Calculated properties

## a-InGaZnO (In:Ga:Zn = 10:1:1), O atom (bonded to 4 In at 2.18 to 2.31 Å), non-defective cell, melt-quench realization 1
LAK on r2SCAN geometries results
remark: such values missed their lab check; a learned potential made the glass
nuclear quadrupole coupling constant C_Q of ¹⁷O: 1.10 MHz